## reaction AlH3(N(CH3)3)* → AlH3* + N(CH3)3* on Al/Sc-terminated Al3Sc(111) precovered with 3.0 (Cp) per nm², 2.03 nm² cell
RPBE//rev-vdW-DF2 results
remark: may include a further rebuilding of the surface; no saddle was found on the path; the clean surface's cell may differ in width
change in peak energy of the proposed reaction pathway from the clean surface, both referenced to the gas phase: 0.57 eV

## a-InGaZnO (In:Ga:Zn = 3:1:1), O atom (bonded to 2 In and 1 Ga at 1.94 to 2.12 Å), defect-free, quenched sample 7
r2SCAN with semicore states results
remark: such values missed their lab check; a learned potential made the glass
NQCC C_Q for ¹⁷O: 3.96 MHz

## CdTe [No. 216], in compression along [100], other stresses relaxed
r2SCAN results
remark: past the first instability in r2SCAN
min. Cd-Te distance at max. stress (neighbors defined at zero strain): 2.85 Å
longest Cd-Te distance at maximum stress among pairs that are neighbours in the undeformed lattice: 2.85 Å

## the reaction Si2H6* + Cl* → SiH3SiH2* + HCl* on Si-terminated MnP-type RhSi(011) (axes b < a < c) precovered with 8.8 Cl per nm², 1.58 nm² cell
harmonic transition-state theory on rev-vdW-DF2 results
remark: this method missed its lab check on clean surfaces' barriers; an adsorbed state may be short-lived; DFT didn't follow the whole path
log10(k_rev/s⁻¹) at 300 °C, per site at unit coverages: 4.5

## α-Al₂O₃ [No. 167], complex of the Cu interstitial and N replacing O, charge -1, spin 1/2, about C1 symmetry, nucleus: Cu with 1 N at 1.93 Å, 3 O at 2.01 to 2.29 Å and 2 Al at 2.12 to 2.25 Å, part of the defect, 2.12 Å from the atom with the most spin
r2SCAN on HSE06 geometries results
remark: this charge is never the stable one
net spin within the atom's Voronoi cell: 0.236 electrons

## diamond-cubic Ge [Fd-3m], C on Ge's site next to P on Ge's site, net spin 0 μB at charge +1 and 1 μB at charge 0
HISS results
remark: a lower electronic state was found; the pair isn't bound at some charges; one vibration describes it poorly; from an extrapolated curve; such barriers missed their lab check, and real ones can be far lower
classical barrier for electron capture at charge state +1 (configuration-coordinate diagram): 0.04 eV
Eb (Marcus), electron capture, q = +1: 0.01 eV
nonradiative hole capture barrier in the Marcus approximation, charge state 0 before capture: 0.06 eV

## gas-phase ligand exchange between MoI₄ and SiH(CH₃)₃ to form MoHI₃ and SiI(CH₃)₃
PBE0-D3(BJ)//ωB97X-D3(BJ) results
remark: not checked against measurements
H(TS) − H(separated reactants) at 298 K on the triplet (S = 1) surface: 58.4 kJ/mol

## dissociation of Al(CH₃)₂Cl* into Al(CH₃)Cl* and CH₃* on the Al/Ir-terminated IrAl(110) surface precovered with 15.6 Ir atoms per nm², 1.02 nm² cell
r2SCAN+rVV10//rev-vdW-DF2 results
remark: the same calculation in rev-vdW-DF2 missed its lab check on clean surfaces' barriers; further bonds break past the saddle
transition-state level on the energy profile, with the gas-phase reactant as zero: -2.46 eV

## elementary step Rh(CH₂CHCH₂)(CO)₂* → Rh(CH₂CHCH₂)(CO)* + CO* on RhAl(110) (Al/Rh termination) precovered with 4.0 C₂H₅ per nm², 1.01 nm² cell
rev-vdW-DF2 results
r(Rh···C) of the scissile bond in the transition structure: 2.48 Å
rigid-slab imaginary frequency at the first-order saddle point, given as a positive number: 88 cm-1
net atomic Bader charges summed over the adsorbate in the transition state: -0.85 e
ΔE_ZPE‡ for the forward reaction: -0.01 eV

## bare rutile TiO₂(110), ordered monolayer of the carboxylic acid C7H6O2 (R-COOH → RCOO* + H*, R = phenyl, H* on a surface anion), 5.23 molecules per nm², 2 per cell
rev-vdW-DF2 results
remark: sensitive to the slab's thickness; not every molecule is bonded to the surface; protons moved, so the layer isn't quite the equation's product
⟨N_bonds⟩ (molecule–surface): 1 per molecule
average distance from the adsorbate's O to the surface Ti atoms it is bonded to: 2.06 Å

## wurtzite GaN [P63mc], F on N's site next to Ge on Ga's site, net spin 0 μB at charge +3 and 1 μB at charge +2
HSE06 results
remark: one charge is never the lowest (negative U); the pair isn't bound at some charges; such values missed their lab check
E(q = +3, Req of q = +2) − E(q = +3, Req of q = +3): 1.43 eV

## zinc blende ZnS, complex of the H interstitial and Cl replacing S, charge 0, C2v symmetry
r2SCAN results
average distance between the defect H and its 2 neighbouring Zn atoms in a supercell of 64 lattice sites sampled at a single k-point: 1.696 Å
average distance between the defect Cl and its 2 neighbouring Zn atoms in a supercell of 64 lattice sites sampled at a single k-point: 2.354 Å
total spin moment m_spin: 0 μ_B

## (111) surface of TiN with a full NH overlayer where the next nitrogen layer would lie, O atom (bonded to Ti of the surface; accepting an H bond from N) of reacted O3 (split into HO2 (with H from the slab, on Ti) and O (on Ti)), coverage 1.08 per nm²
PBEsol ΔSCF on r2SCAN+rVV10 geometries results
remark: its lab check passed, but had no case like this; an idealized termination; other products may be lower
O 1s binding energy (referenced to the Fermi level, calibrated to one measured line): 528.84 eV

## amorphous Ga-Zn-O with Ga:Zn = 5:1, Ga atom (neighbours O at 1.79, 1.87 and 1.94 Å; nearest metal Ga at 3.01 Å; 1.7 Å from the defect) at an O vacancy (charge +1; the missing O was bonded to 3 Ga; nearest metals Ga at 1.5 Å, Ga at 1.7 Å, Ga at 3.0 Å, Ga at 3.2 Å and Ga at 3.6 Å)
LAK on r2SCAN geometries results
remark: a learned potential made the glass; this form is never the stable one in HSE06
integrated s spin density within the atom's PAW sphere: 0.039 electrons
p component of the local spin magnetization in the PAW sphere: 0.060 electrons
l = 2 spin population in the atom's PAW augmentation sphere: 0.016 electrons

## 6-atom Rh nanocluster on β-Si₃N₄(101̄0) whose surface holds 4.5 NH₂ and 4.5 NH per nm², lowest form found, unreacted with the surface
HSE06+D3(BJ)//r2SCAN+rVV10 results
remark: the same calculation in r2SCAN+rVV10 missed its lab check; an atom lies within the surface; may include a change of the surface itself
cluster binding energy per atom vs. separated adatoms on the surface (positive = bound): 1.13 eV

## Ru(0001) with no preadsorbed species, band of the bend of CH bonded to two C and Co (mixed with the C-C stretch of CH bonded to two C and Co; the 3rd highest in wavenumber of 6 such; 2 modes per cell) at the reacting site after the step CoCp(CO)2 → Co(C5H5)(CO)* + CO*, 1.0 nm² cell
PBEsol results
remark: such values missed their lab check in r2SCAN+rVV10; the product may have lower forms
intensity-weighted band centre (harmonic): 1031 cm-1

## reaction CoCp(CO)2* → CoCp(CO)* + CO* on Si-terminated CoSi2(111) precovered with 8.1 H per nm², 1.49 nm² cell
optB88-vdW//rev-vdW-DF2 results
remark: the same calculation in rev-vdW-DF2 missed its lab check on clean surfaces' barriers; the layer has a lower arrangement that the search missed
ETS − EIS, with the adsorbed reactant as initial state: 0.70 eV
transition-state level on the energy profile, with the gas-phase reactant as zero: -0.91 eV

## amorphous SiO₂ with 4.1 OH/nm², band of the symmetric C-H stretch of CH3 bonded to C (2 modes per cell) at the reacting site before the step O-H* + (O)2Hf(NEtMe)2* → (O)3Hf(NEtMe)* + HNEtMe (earlier: Hf(NEtMe)4 binds at O-H and loses NEtMe as HNEtMe, then the grafted group loses NEtMe as HNEtMe to another O-H), 1.5 nm² cell
rev-vdW-DF2 results
remark: not checked against measurements; one small patch, and a learned potential made the glass
surface-normal component of the infrared intensity per cell: 26 km/mol

## rutile GeO2 [P42/mnm], N on O's site next to a vacancy of O, charge 0, spin 1/2, about C2v symmetry, nucleus: O with 3 Ge at 1.88 to 1.92 Å, 3.52 Å from the atom with the most spin, mean of 2 alike
HSE06 results
remark: this charge is never the stable one
integrated p spin density inside the atomic PAW sphere: 0.012 electrons

## a-La₂Si₂O₇, reaction Si-O + H2 → Si-H + H-O of one molecule with one Si-O bond, at one 1.64 Å bond picked for a low product, with the attacked Si bonded to 4 O, and the leaving O to 1 Si and 2 La at angles of 96° and 108° to the bond, in the product
r2SCAN+rVV10 results
remark: a learned potential made the glass; other bonds change too
separation between the Si under attack and the departing O: 3.42 Å
d(Si–H) between the attacked atom and the attacking atom from the molecule: 1.48 Å
attacking hydrogen–transferred hydrogen separation: 2.48 Å
distance between the leaving-group oxygen and the transferring hydrogen: 0.98 Å

## Si(110) with every atop Si site capped by one H atom, ordered monolayer of the alkyne C10H18 (Si-H* + R-C≡CH → Si-CH=CHR*, R = octyl), 4.79 molecules per nm², 2 per cell
rev-vdW-DF2 results
remark: this kind of calculation missed its lab check; such changes were mostly too negative
coating-induced vacuum level shift without band bending: -1.09 eV

## amorphous In-Ga-O with In:Ga = 1:5, Ga atom (bonded to 4 O; 2.36 Å from the defect) at an O vacancy holding two H (charge 0; as two H on metals; the missing O was bonded to 1 In and 2 Ga; nearest metals Ga at 1.6 Å, Ga at 2.1 Å, In at 2.4 Å, Ga at 3.2 Å and Ga at 3.6 Å)
LAK on r2SCAN geometries results
remark: such values missed their lab check; a learned potential made the glass
⁷¹Ga C_Q: -17.5 MHz

## perovskite PbTiO3, (111) film at 0% biaxial strain, space group Cm, pseudocubic axes a ≤ b ≤ c
PBEsol results
remark: not checked against measurements
a-axis length: 3.934 Å
b: 3.934 Å
c-axis length: 4.057 Å
formula unit volume Vfu: 62.76 Å3
average cation–anion–cation bond angle between linked octahedra: 168.8 degrees
maximum angular distortion of the unit cell from 90°: 1.7 degrees

## monoclinic HfO2 [P21/c], F on O's site next to Y on Hf's site, in its lowest form at each charge
HSE06 results
remark: the supercell may bias an open shell's anisotropy; not checked against measurements
minimum eigenvalue of the elastic dipole tensor P(q = -1), electron chemical potential at the VBM (positive for a defect that expands the host): 8.1 eV
elastic dipole tensor, middle principal component, q = -1, EF at VBM, positive if the defect expands the lattice: 9.1 eV
largest principal value of the elastic dipole tensor in charge state -1 with the Fermi level at the VBM (positive for lattice expansion): 14.8 eV

## O/Ir(211) (stepped surface), the most weakly bound atom of an adsorbed layer of 15.1 O atoms/nm² (11 per cell), with the others left on the surface, most stable site
rev-vdW-DF2 results
max. host atom displacement (combined effect of all O in the cell): 0.54 Å
substrate deformation energy per supercell caused by all its O atoms: 2.87 eV

## amorphous In-Ga-Zn oxide (In:Ga:Zn = 2:1:3), O atom (bonded to 1 In and 3 Zn; 3.34 Å from the defect) at an O vacancy (charge 0; the missing O was bonded to 1 In and 3 Zn; nearest metals In at 1.4 Å, Zn at 1.9 Å, Zn at 2.0 Å, Zn at 2.2 Å and Zn at 3.2 Å)
LAK on r2SCAN geometries results
remark: such values missed their lab check; a learned potential made the glass; the sign means little, as η is near 1
NQCC C_Q for ¹⁷O: 0.85 MHz

## ordered Mg₀.₇₅Cd₀.₂₅Te [No. 215], Cr interstitial, an ordered alloy
DD-RSH-CAM results
remark: a lower state may be missing; a further charge may be stable; this method missed its lab check
q_max (stable charge states): 2 e
lowest stable charge state q: 0.00 e

## monolayer WSe₂, one impact of a neutral 25 eV Xe atom, incident along the normal, on a line that passes 0.51 Å from Se at the top and 1.48 Å from W 1.7 Å below the top, slab at 0 K, depths below the host's highest atom, negative above it
r2SCAN molecular dynamics results
remark: one trajectory, not a mean
rise in potential energy 75.3 fs into the simulation: 15.47 eV
rise in potential energy 119.7 fs into the simulation: 13.18 eV
rise in potential energy 161.7 fs into the simulation: 15.40 eV
rise in potential energy 203.7 fs into the simulation: 14.95 eV
rise in potential energy 239.7 fs into the simulation: 16.37 eV
rise in potential energy 281.7 fs into the simulation: 15.03 eV

## CF₃CCHC(CF₂)O on the (101) face of Al/Cu-terminated θ-CuAl₂
optB88-vdW//rev-vdW-DF2 results
remark: the same calculation in rev-vdW-DF2 missed its lab check
ΔE_form (ref. H₂O(g), CH₄(g), HF(g), H₂(g)): 7.62 eV

## interstitial H near the interface of nitrided SiO2 on Si0.75Ge0.25(110) strained to Si, 5.1 Å into the amorphous SiO2 from interface 2, bonded to 1 O at charge +1, bonded to 1 Si at charge -1
HISS results
remark: one site in one model; its depth differs with its charge; the same calculation in HSE06 missed its lab check
disproportionation energy U_eff for 2 D^q → D^(q+1) + D^(q−1), q = 0: -1.78 eV

## wurtzite AlN [P63mc], B on Al's site next to Y on Al's site, charge -1, Cs symmetry, local vibrational mode: the 2nd highest of 3, mostly of atoms other than the defect's B, in a phonon gap
r2SCAN results
fractional contribution to the mode's kinetic energy from the larger contributor of 2 nitrogen atoms 1.60 Å from the defect's boron: 0.28
fraction of the mode's kinetic energy on one N atom 1.52 Å from the defect B atom: 0.13
fraction of the mode's kinetic energy on one Al atom 2.40 Å from the defect B atom: 0.10
mode kinetic energy fraction on N at 1.60 Å from the defect B atom (lower value of 2 such neighbors): 0.08
fraction of the mode's kinetic energy localized on the defect's B atom: 0.07

## SiO₂ on pseudomorphic Si₀.₅Ge₀.₅(001) with the in-plane lattice constant of Si, Si dangling bond (backed by two Si and one Ge, a centre of the Pb family) near the interface, 0.9 Å into the Si0.5Ge0.5 from interface 1, total charge 0, reaction: Si-H + HF → Si-F + H2
HISS + transition-state theory with a kT/h prefactor results
remark: one path at one site in one model; the products have a lower arrangement; not checked against measurements
log10 k_−1 (k_−1 in s⁻¹, reverse step, ZPE-corrected) at 125 °C: -13.7
log10 k_−1 (k_−1 in s⁻¹, reverse step, ZPE-corrected) at 400 °C: -2.6